Simulation summary

tetragonal MoSi₂(110) ∥ Ru(0001) coincidence interface with As on an Si site, interfacial solute density of one atom per 1.24 nm², 7:19 surface cells in coincidence at 4.2°, ruthenium layer strained by 1.6% and 1.3% by r²SCAN (remark: not checked against measurements; an idealized interface, with no sites tried inside the Ru; the conductor would break within itself first) → surface segregation energy of a substitutional solute from bulk MoSi₂ onto the MoSi₂ fracture surface (< 0 when bound) -0.87 eV
Sb substituting for Si at the coincidence interface of tetragonal MoSi₂(110) with bcc Ta(110), interfacial solute density of one atom per 1.06 nm², 3:7 surface cells in coincidence at 24.7°, tantalum layer strained by 1.4% and -3.1% by r²SCAN (remark: not checked against measurements; an idealized interface, with no sites tried inside the Ta; the conductor would break within itself first) → surface segregation energy of a substitutional solute from bulk MoSi₂ onto the MoSi₂ fracture surface (< 0 when bound) -2.60 eV
Al substituted for Mo at the coincidence interface of tetragonal MoSi₂(110) and the TiN(001) surface, 1 solute per 1.06 nm², 6:12 surface unit cell match, twist angle 1.7°, TiN strain 2.7% and -3.8% by r²SCAN (remark: not checked against measurements; an idealized interface, with no sites tried inside the TiN; a lower, rearranged form isn't counted) → ΔE_seg (substitutional site in bulk MoSi₂ → TiN fracture surface, < 0 if bound) -1.08 eV
P in place of Si at the coincidence heterointerface of tetragonal MoSi₂(110) and O-terminated trigonal α-quartz SiO₂(0001), 1 solute per 1.59 nm², 9:7 surface unit cell match, twist angle 19°, SiO₂ strain 4.4% and 4% by r²SCAN (remark: not checked against measurements; an idealized interface, with no sites tried inside the SiO2; the partner has distorted; the conductor would break within itself first; the fracture surfaces are metastable; the bare oxygen-rich face may have a lower form) → surface segregation energy of a substitutional solute from bulk MoSi₂ onto the MoSi₂ fracture surface (< 0 when bound) -1.84 eV
P_Mo substitutional defect at the coincidence-site interface of tetragonal-phase MoSi₂(110) and N-terminated WC-structured TaN(0001), 1 solute per 0.71 nm², 4:9 surface unit cell match, twist angle 0.1°, TaN strain 2.8% and 2.5% by r²SCAN (remark: not checked against measurements; an idealized interface, with no sites tried inside the TaN; the host has moments that may be an artifact; the fracture surfaces are metastable) → surface segregation energy of a substitutional solute from bulk MoSi₂ onto the MoSi₂ fracture surface (< 0 when bound) -7.84 eV